Calculated properties

Tl2TeCl4Br2 [I4/mmm] | LAK | ΔEf: -1.03 eV per atom
Hf4GaS8 [F-43m] | HSE12 | average volume per atom: 21.7 Å³/atom